Within PET-MAD-S 1.6 (machine-learned potential), Na2ThSnS4 in P2/m, #10 is found to have a bulk modulus K of 42 GPa.
Within EAM (force field), NiAg2Cu3 in P2/m is found to have a bulk modulus K of 120 GPa.
ZrPd3Si2 in P6/mmm was studied in PBEsol, where its bulk modulus K equals 178 GPa.
NaLi2BiI6 in R3, #146 was studied in PBEsol, where its bulk modulus K equals 17 GPa.
Within SevenNet-l3i5 (machine-learned potential), CdZn3O4 in R3m, #160 is found to have a bulk modulus K of 122 GPa.
rock-salt BaSe in Fm-3m was studied in PBEsol, where its bulk modulus K equals 40 GPa. When it is measured, the bulk modulus is 43 GPa (high-pressure x-ray diffraction).
CdSiPAs in I2_12_12_1, #24 was studied in PET-OMAD-S (machine-learned potential), where its bulk modulus K equals 72 GPa.
Within PBEsol, Sc2HfGa in P4/mmm is found to have a bulk modulus K of 85 GPa.
Y2Cl2IBr3 in P1, #1 was studied in PET-OMat-S+D3(BJ) (machine-learned potential), where its bulk modulus K equals 10 GPa.
Within PBEsol, CsK3Pb4O6 in R3, #146 is found to have a bulk modulus K of 21 GPa.
TiNb2Mo3 in Cmmm, #65 was studied in MACE-MPA-0 (machine-learned potential), where its bulk modulus K equals 211 GPa.
Within PBEsol, BeCd2Zn5Se8 in R3m, #160 is found to have a bulk modulus K of 62 GPa.
In7PAs6 in R3m, #160 was studied in PET-OMat-S (machine-learned potential), where its bulk modulus K equals 49 GPa.
Within PET-OMat-S (machine-learned potential), Cu2ThSb2 in P-3m1, #164 is found to have a bulk modulus K of 77 GPa.
Ta7WN8 in P-3m1, #164 was studied in PBEsol, where its bulk modulus K equals 361 GPa.
Within PET-MAD-S 1.6 (machine-learned potential), Mg2Cd4SeTe5 in P3m1, #156 is found to have a bulk modulus K of 38 GPa.
Within r²SCAN, BaNa2SnS2Se2 in C2 is found to have a bulk modulus K of 30 GPa.
Sc2InN3 in P-3m1, #164 was studied in PBEsol, where its bulk modulus K equals 202 GPa.
TiTaNb in P3m1 was studied in PET-OMat-S (machine-learned potential), where its bulk modulus K equals 148 GPa.
Co3Pt in Pm-3m was studied in EAM (force field), where its bulk modulus K equals 193 GPa.
Within EAM (force field), TiPt2 in Cmcm, #63 is found to have a bulk modulus K of 208 GPa.
Within PBEsol, LiYAuTl in F-43m, #216 is found to have a bulk modulus K of 80 GPa.
Hf4AgSnN2 in P-6m2, #187 was studied in PBEsol, where its bulk modulus K equals 163 GPa.
Within PET-OMat-S (machine-learned potential), La2ZrTaGe2 in Immm is found to have a bulk modulus K of 58 GPa.